First-principles data

PET-OMAD-S (machine-learned potential) run on Au3Cu (space group I4/mmm), biaxial ε∥ = +1.2%, (100) plane finished: lowest Γ-point phonon frequency excluding acoustic modes (imaginary reported as negative) = 75.15 1/cm
PBEsol run on Lu3RhNi2 (space group P4/mmm), on the lattice of Sc3RhNi2 finished: lowest Γ-point phonon frequency excluding acoustic modes (imaginary reported as negative) = 71.06 1/cm
PET-OMat-S (machine-learned potential) run on NiIr7 (space group Fm-3m) finished: lowest Γ-point phonon frequency excluding acoustic modes (imaginary reported as negative) = 83.65 1/cm
r2SCAN run on La2ZnHfO6 (space group R-3), on the lattice of La2ZnPtO6 finished: lowest Γ-point phonon frequency excluding acoustic modes (imaginary reported as negative) = 21.32 1/cm, average ε∞ = 4.681, direction-averaged n(0) = 2.163, linear birefringence (e-ray index minus o-ray index) = -0.115